We ran PBEsol on r2SCAN geometries on vacancy-assisted hafnium migration in molybdenum silicide (MoSi2) in I4/mmm (substituting for Mo, as a complex with a vacant Mo site) (remark: the same calculation in r2SCAN missed its lab check; may not be converged with the cell's size; an upper bound) and found that its activation energy of diffusion at a fixed vacancy concentration is 5.93 eV. We ran optB86b-vdW on r2SCAN geometries on vacancy-assisted rhodium migration in Pt-Al compound PtAl2 in Fm-3m (substituting for Al, as a complex with a vacant Al site) (remark: the same calculation in r2SCAN missed its lab check) and found that its activation energy of diffusion at a fixed vacancy concentration is 1.07 eV. We ran optB86b-vdW on r2SCAN geometries on vacancy-assisted beryllium migration in tungsten carbide (W2C) in P-31m (substituting for W, as a complex with a vacant W site) (remark: the same calculation in r2SCAN missed its lab check) and found that its activation energy of diffusion at a fixed vacancy concentration is 2.30 eV. We ran optB86b-vdW on r2SCAN geometries on vacancy-assisted osmium migration in vanadium nitride (VN) in P-6m2 (V-site substitutional–vacancy pair, vacancy also on the V site) (remark: the same calculation in r2SCAN missed its lab check) and found that its activation energy of diffusion at a fixed vacancy concentration is 2.43 eV. We ran RPBE on r2SCAN geometries on vacancy-assisted scandium migration in Ni-Al compound Ni2Al3 in P-3m1 (substituting for Al, as a complex with a vacant Al site) (remark: the same calculation in r2SCAN missed its lab check; an upper bound) and found that its activation energy of diffusion at a fixed vacancy concentration is 0.57 eV. When Ge migration by the vacancy mechanism in NbSi2 in P6222 (on Si's site, paired with a vacancy of Si) is calculated with RPBE on r2SCAN geometries (remark: the same calculation in r2SCAN missed its lab check), the activation energy of diffusion at a fixed vacancy concentration is 0.64 eV. When La migration by the vacancy mechanism in TaB2 in P6/mmm (on Ta's site, paired with a vacancy of Ta) is calculated with RPBE on r2SCAN geometries (remark: the same calculation in r2SCAN missed its lab check), the activation energy of diffusion at a fixed vacancy concentration is 5.68 eV. When Bi migration by the vacancy mechanism in TaN in P-6m2 (on Ta's site, paired with a vacancy of Ta) is calculated with r²SCAN (remark: this method missed its lab check; a structure wasn't relaxed in its final electronic state), the activation energy of diffusion at a fixed vacancy concentration is 3.04 eV. When vacancy-assisted vanadium migration in iridium silicide (IrSi) in Pnma (Ir-substitutional, in a pair with V_Ir, axes chosen so that c > a > b) is calculated with optB86b-vdW on r2SCAN geometries (remark: the same calculation in r2SCAN missed its lab check; an upper bound), the activation energy of diffusion at a fixed vacancy concentration is 2.76 eV. When vacancy-assisted tin migration in molybdenum carbide (MoC) in P-6m2 (substituting for Mo, as a complex with a vacant Mo site) is calculated with PBEsol on r2SCAN geometries (remark: the same calculation in r2SCAN missed its lab check), the activation energy of diffusion at a fixed vacancy concentration is 2.80 eV. When vacancy-assisted yttrium migration in rhodium silicide (RhSi) in Pnma (Rh-substitutional, in a pair with V_Rh, axes chosen so that c > a > b) is calculated with optB86b-vdW on r2SCAN geometries (remark: the same calculation in r2SCAN missed its lab check; may not be converged with the cell's size; an upper bound), the activation energy of diffusion at a fixed vacancy concentration is 0.95 eV. We ran PBEsol on r2SCAN geometries on K migration by the vacancy mechanism in OsAl in Pm-3m (on Os's site, paired with a vacancy of Os) (remark: the same calculation in r2SCAN missed its lab check; an upper bound) and found that its activation energy of diffusion at a fixed vacancy concentration is 2.53 eV. When vacancy-assisted silicon migration in Sc-Al compound ScAl in Pm-3m (initial configuration Si on Sc site plus V(Sc), ground-state pair has Si shifted to the Al site) is calculated with r²SCAN (remark: this method missed its lab check; the whole cell distorts, so it may depend on the cell's size; may not be converged with the cell's size), the activation energy of diffusion at a fixed vacancy concentration is 0.89 eV. We ran optB86b-vdW on r2SCAN geometries on Pt migration by the vacancy mechanism in WC in P-6m2 (on W's site, paired with a vacancy of W) (remark: the same calculation in r2SCAN missed its lab check) and found that its activation energy of diffusion at a fixed vacancy concentration is 3.16 eV. When vacancy-assisted yttrium migration in niobium nitride (Nb2N) in P-31m (substituting for Nb, as a complex with a vacant Nb site) is calculated with r²SCAN (remark: this method missed its lab check), the activation energy of diffusion at a fixed vacancy concentration is 3.28 eV. When vacancy-assisted titanium migration in niobium carbide (NbC) in Fm-3m (substituting for Nb, as a complex with a vacant Nb site) is calculated with r²SCAN (remark: this method missed its lab check), the activation energy of diffusion at a fixed vacancy concentration is 4.99 eV. We ran RPBE on r2SCAN geometries on Na migration by the vacancy mechanism in Mo3Si in Pm-3n (on Mo's site, paired with a vacancy of Mo) (remark: the same calculation in r2SCAN missed its lab check) and found that its activation energy of diffusion at a fixed vacancy concentration is 2.26 eV. We ran optB86b-vdW on r2SCAN geometries on vacancy-assisted beryllium migration in titanium boride (TiB2) in P6/mmm (substituting for Ti, as a complex with a vacant Ti site) (remark: the same calculation in r2SCAN missed its lab check; may not be converged with the cell's size) and found that its activation energy of diffusion at a fixed vacancy concentration is 4.73 eV. We ran r²SCAN on vacancy-assisted potassium migration in vanadium aluminum carbide (V2AlC) in P63/mmc (substituting for Al, as a complex with a vacant Al site) (remark: this method missed its lab check) and found that its activation energy of diffusion at a fixed vacancy concentration is 0.29 eV. We ran r²SCAN on vacancy-assisted calcium migration in Ti3SiC2 in P63/mmc (substituting for Si, as a complex with a vacant Si site) (remark: this method missed its lab check) and found that its activation energy of diffusion at a fixed vacancy concentration is 0.97 eV. When vacancy-assisted rhenium migration in iridium oxide (IrO2) in P42/mnm (substituting for Ir, as a complex with a vacant Ir site) is calculated with r²SCAN (remark: this method missed its lab check; a lower path may be missing), the activation energy of diffusion at a fixed vacancy concentration is 4.28 eV. We ran RPBE on r2SCAN geometries on vacancy-assisted bismuth migration in Ti-Al compound TiAl3 in I4/mmm (substituting for Al, as a complex with a vacant Al site) (remark: the same calculation in r2SCAN missed its lab check; an upper bound) and found that its activation energy of diffusion at a fixed vacancy concentration is 0.48 eV. We ran optB86b-vdW on r2SCAN geometries on vacancy-assisted beryllium migration in tantalum silicide (TaSi2) in P6222 (substituting for Si, as a complex with a vacant Si site) (remark: the same calculation in r2SCAN missed its lab check) and found that its activation energy of diffusion at a fixed vacancy concentration is 0.94 eV. When Pt migration by the vacancy mechanism in MoN in Pnma (on Mo's site, paired with a vacancy of Mo, axes b < c < a) is calculated with PBEsol on r2SCAN geometries (remark: the same calculation in r2SCAN missed its lab check; the perfect host can distort, which makes this less sure; a structure wasn't relaxed in its final electronic state), the activation energy of diffusion at a fixed vacancy concentration is 2.43 eV. We ran RPBE on r2SCAN geometries on vacancy-assisted gold migration in Ru-Ti compound RuTi in Pm-3m (substituting for Ti, as a complex with a vacant Ti site) (remark: the same calculation in r2SCAN missed its lab check; may not be converged with the cell's size; an upper bound) and found that its activation energy of diffusion at a fixed vacancy concentration is 2.67 eV. When vacancy-assisted niobium migration in molybdenum phosphide (MoP) in P-6m2 (substituting for Mo, as a complex with a vacant Mo site) is calculated with PBEsol on r2SCAN geometries (remark: the same calculation in r2SCAN missed its lab check; a structure wasn't relaxed in its final electronic state), the activation energy of diffusion at a fixed vacancy concentration is 4.19 eV. We ran optB86b-vdW on r2SCAN geometries on vacancy-assisted antimony migration in vanadium nitride (V2N) in P-31m (V-site substitutional–vacancy pair, vacancy also on the V site) (remark: the same calculation in r2SCAN missed its lab check) and found that its activation energy of diffusion at a fixed vacancy concentration is 1.98 eV. When Ni migration by the vacancy mechanism in ZrSi2 in Cmcm (on Zr's site, paired with a vacancy of Zr, axes c < a < b) is calculated with optB86b-vdW on r2SCAN geometries (remark: the same calculation in r2SCAN missed its lab check), the activation energy of diffusion at a fixed vacancy concentration is 3.28 eV. We ran r²SCAN on vacancy-assisted scandium migration in zirconium boride (ZrB2) in P6/mmm (substituting for Zr, as a complex with a vacant Zr site) (remark: this method missed its lab check; may not be converged with the cell's size) and found that its activation energy of diffusion at a fixed vacancy concentration is 6.08 eV. When W migration by the vacancy mechanism in RuAl in Pm-3m (starting from W on Ru's site and a vacancy of Ru, whose lowest pair has W moved to Al's site) is calculated with r²SCAN (remark: this method missed its lab check; an upper bound), the activation energy of diffusion at a fixed vacancy concentration is 1.77 eV. We ran PBEsol on r2SCAN geometries on vacancy-assisted manganese migration in zirconium carbide (ZrC) in Fm-3m (substituting for Zr, as a complex with a vacant Zr site) (remark: the same calculation in r2SCAN missed its lab check; a lower path may be missing) and found that its activation energy of diffusion at a fixed vacancy concentration is 3.30 eV. We ran optB86b-vdW on r2SCAN geometries on Sc migration by the vacancy mechanism in TiSi in Pnma (on Ti's site, paired with a vacancy of Ti, axes b < c < a) (remark: the same calculation in r2SCAN missed its lab check) and found that its activation energy of diffusion at a fixed vacancy concentration is 3.10 eV.